Compound  Symmetry  Case  Theory  Result  observed
TiHf₅NbC₇ (titanium hafnium niobium carbide)  Cm  neutral Hf vacancy (site 5 of 5), 42-atom simulation cell  r2SCAN  density of states N(E) averaged over approximately EF ± 0.4 eV 0.323 states/eV per atom  -
ZrSnS₃Se  P1  W dopant on a Sn site (5-fold site), on 1 of 4 sublattice sites  r2SCAN+rVV10  a-axis lattice constant 3.699 Å; lattice constant b 6.433 Å; length of lattice vector c 12.39 Å; average nearest-neighbor distance at the 5-coordinate dopant site 2.428 Å; ΔV/V (per-atom volumes) -1.880 %  -
monoclinic Ag₂CO₃  -  -  HSE12s  theoretical largest energy gap near the Fermi level 2.114 eV; theoretical HOMO-LUMO gap 2.114 eV  band gap = 2.5 eV (monoclinic)
intermetallic CaLa₂YIn₈  R3m  -  PBEsol  formation energy from the elements -0.46 eV/atom  -